r2SCAN+rVV10 gives Na2AuSb (Cmcm) a volumetric mass density of 6.04 g/cm^3 and an E_coh per atom of 2.73 eV atom⁻¹.
r2SCAN+rVV10 predicts that SnF3 (R-3c) has a volumetric mass density of 3.86 g/cm^3, an energy above the convex hull of competing phases of 193 meV atom⁻¹, an E_coh per atom of 3.98 eV atom⁻¹ and a N(EF) of 0.17 per eV per atom.
r2SCAN predicts that orthorhombic Dy3Er3Pb2B2 (Amm2, orthorhombic) has a cell volume per atom of 25 Å3/atom.
r2SCAN predicts that the (01-14) surface of MgTa3N4 (P-3m1) has a work function of 3.1 eV.
r2SCAN, harmonic gives tetragonal V5MoGe2 (P-4m2, tetragonal) a lowest Γ-point optical phonon frequency (r2SCAN, negative if imaginary) of 139 cm⁻¹, a highest optical phonon frequency at the Gamma point calculated with r2SCAN without LO/TO splitting of 283 cm⁻¹, a r2SCAN frequency of the softest cell-doubling mode (imaginary shown as negative) of 94 cm⁻¹, a largest imaginary phonon frequency (r2SCAN, given as negative, 0 if none) of 0 cm⁻¹, a r²SCAN maximum phonon frequency ω_max of 305 cm⁻¹ and a mean phonon wavenumber at the r²SCAN level of 211 cm⁻¹.
HSE06 gives In2N (P-3m1) a calculated electronic band gap of 0.0 eV.
strained cells' stresses (r2SCAN+rVV10) predicts that SnGeSeS (Pmc21) has an AMSET input longitudinal modulus of 60 GPa.
r2SCAN with the gap of HSE06, with independent particles gives BaCdS2 (R-3m) a maximum principal long-wavelength index of refraction of 2.44 and an effective single-oscillator energy of 6.2 eV.